DFT results

According to r2SCAN+rVV10, P63/mmc Mg(0001) on R-3m RbSmO2(0001) has a shortest distance across of 3.91 Å and an interface dipole of 2.16 eV.